hexagonal Zr<sub>2</sub>V<sub>3</sub>Pt (P6<sub>3</sub>/mmc), neutral vanadium-on-zirconium antisite, 36-atom host supercell, chemical potentials taken from the elemental phases; r²SCAN+SOC (remark: doubtful: it includes the strain energy of another functional's geometry); defect formation energy: 1.17 eV
Ti2Mo2S7Te (P3m1), neutral Te-on-S antisite (site 6 of 7), 36-atom cell, from the pure elements; r²SCAN+D3(BJ); defect formation energy: 1.22 eV
cubic RuCoAl (F-43m), neutral vacancy on the aluminum sublattice (VAl), 24-atom host supercell, chemical potentials taken from the elemental phases; PET-OMat-S (machine-learned potential); defect formation energy: 0.76 eV
SrCaY₄S₈ (strontium calcium yttrium sulfide) (#160), neutral Sr antisite on the Y site (6-fold site), 28-site supercell, all Δμ = 0 relative to the elemental phases; DFT-HSE06 (remark: doubtful: it includes the strain energy of another functional's geometry); defect formation energy: 3.30 eV
orthorhombic Pt<sub>7</sub>Cu<sub>5</sub> (Pmm2), neutral hydrogen interstitial defect (H<sub>i</sub>), supercell of 36 atoms, under copper-rich conditions; DFT-PBEsol; defect formation energy: 0.16 eV
cubic CaYAgAl (F-43m), neutral vacancy on the yttrium sublattice (VY), 32-atom host supercell, chemical potentials taken from the elemental phases; DFT (LDA) (remark: doubtful: it includes the strain energy of another functional's geometry); defect formation energy: 2.62 eV
In2GaP3 (Cm), neutral In vacancy (site 3 of 4), 36-atom cell, from the pure elements; vdW-DF2 (remark: doubtful: it includes the strain energy of another functional's geometry); defect formation energy: 2.38 eV
monoclinic NbWAl<sub>6</sub> (C2/m), neutral vacancy on the aluminum sublattice (VAl) (next to 8 Al, 2 Nb and 2 W), 24-atom host supercell, chemical potentials taken from the elemental phases; MACE-MPA-0 (machine-learned potential); defect formation energy: 1.78 eV
monoclinic Sc<sub>2</sub>In<sub>3</sub>GaN<sub>6</sub> (C2/m), neutral gallium-on-scandium antisite (GaSc), 36-atom host supercell, chemical potentials taken from the elemental phases; vdW-DF2 (remark: doubtful: it includes the strain energy of another functional's geometry); defect formation energy: 4.31 eV
tetragonal HfNi<sub>4</sub>Si<sub>2</sub> (P4<sub>2</sub>/mnm), neutral hafnium-on-nickel antisite (HfNi), 28-atom host supercell, chemical potentials taken from the elemental phases; DFT-r2SCAN; defect formation energy: 1.04 eV
monoclinic MnTe<sub>2</sub>S<sub>6</sub> (C2/m), neutral manganese-on-tellurium antisite (MnTe), 27-atom host supercell, chemical potentials taken from the elemental phases; rVV10; defect formation energy: -1.60 eV
trigonal ZrTi<sub>2</sub>N<sub>3</sub> (P-3m1), neutral vacancy on the nitrogen sublattice (VN) (site 2 of 4), 48-atom host supercell, chemical potentials taken from the elemental phases; DFT-HSE06 (remark: doubtful: it includes the strain energy of another functional's geometry); defect formation energy: 2.60 eV
tetragonal BaPt<sub>2</sub>Ga<sub>2</sub> (I4/mmm), neutral vacancy on the gallium sublattice (VGa), 25-atom host supercell, chemical potentials taken from the elemental phases; rev-vdW-DF2 (remark: doubtful: it includes the strain energy of another functional's geometry); defect formation energy: 1.51 eV
monoclinic In<sub>4</sub>GaAs<sub>3</sub>Sb<sub>2</sub> (Cm), neutral vacancy on the arsenic sublattice (VAs) (site 3 of 3), 30-atom host supercell, chemical potentials taken from the elemental phases; DFT (LDA) (remark: doubtful: it includes the strain energy of another functional's geometry); defect formation energy: 2.54 eV
tetragonal TiMoAl<sub>6</sub> (P4/mmm), neutral vacancy on the titanium sublattice (VTi), 32-atom host supercell, chemical potentials taken from the elemental phases; r²SCAN+SOC; defect formation energy: 3.07 eV
hexagonal Pd<sub>2</sub>Au<sub>3</sub>AgIn<sub>3</sub> (P-62m), neutral indium-on-gold antisite (InAu), 27-atom host supercell, chemical potentials taken from the elemental phases; DFT-PBEsol (remark: doubtful); defect formation energy: -0.09 eV